Calculated properties

According to PBE0-D3(BJ)/SMD//B3LYP-D4, the aqueous cleavage of the Ge-Ge bond of GeH(GeH3)(OH)-GeH3 (a cluster model of germanium) by HF with H3O⁺ (3 further explicit waters, etchant at 1 mol/L, its parts already together, associative path) (remark: this method missed its lab check; ωB97M-V's barriers for Ge and SiGe are far above those from measured etch rates) has an overall free-energy barrier ΔG‡ (25 °C, largest climb from the reactants or any earlier minimum) of 144.3 kJ/mol and a log10 of the pseudo-first-order Eyring rate constant per bond in s⁻¹ at 25 °C and 1 mol/L preassociated etchant of -12.5. At the PBE0-D3(BJ)/SMD//B3LYP-D4 level, the aqueous cleavage of the Si-N bond of Si(OPO(OH)2)(OH)2-NHSiH3 (a cluster model of nitride in phosphoric acid) by F⁻ with NH4⁺ (3 further explicit waters, etchant at 1 mol/L, its parts already together, associative path) (remark: this method missed its lab check; a deeper minimum may come first, from which it would be higher; ωB97M-V's Si-N barriers are far below those from measured etch rates) shows an overall free-energy barrier ΔG‡ (25 °C, largest climb from the reactants or any earlier minimum) of 42.9 kJ/mol and a log10 of the pseudo-first-order Eyring rate constant per bond in s⁻¹ at 25 °C and 1 mol/L preassociated etchant of 5.3. According to PBE0-D3(BJ)/SMD//B3LYP-D4, wet-chemical oxidation of the Ge–Ge bond in the germanium model GeH$_{2}$(OH)-GeH$_{3}$ with aqueous H$_{2}$SO$_{5}$ as the oxidant (3 additional explicit water molecules, 1 M preassociated etchant, stepwise oxidation) (remark: this method missed its lab check; B3LYP-D4 and ωB97M-V disagree, so the saddle may be misplaced; ωB97M-V's barriers for Ge and SiGe are far above those from measured etch rates) has an overall free-energy barrier ΔG‡ (25 °C, largest climb from the reactants or any earlier minimum) of 94.2 kJ/mol and a log10 of the pseudo-first-order Eyring rate constant per bond in s⁻¹ at 25 °C and 1 mol/L preassociated etchant of -3.7. At the ωB97M-V/C-PCM//B3LYP-D4 level, Si–N bond cleavage by F⁻ in the silicon nitride cluster model SiF$_{3}$-N(SiH$_{3}$)$_{2}$ in aqueous solution (with 4 extra explicit water molecules and 1 M etchant, via an associative route other than the lowest route identified) (remark: this method missed its lab check; rough, as a constrained structure stands in for a saddle; ωB97M-V's Si-N barriers are far below those from measured etch rates) shows an overall free-energy barrier ΔG‡ (25 °C, largest climb from the reactants or any earlier minimum) of 58.6 kJ/mol.